Simulation summary

the reaction NH3* + F* → NH2* + HF* on Mo(110) precovered with 7.1 F per nm², 1.12 nm² cell by harmonic transition-state theory on RPBE//rev-vdW-DF2 (remark: the layer rearranges into a higher form than its reference, and a lower one may exist; an adsorbed state may be short-lived) -> log10 of the reverse rate constant in s⁻¹ at 300 °C, per site at unit coverages 12.5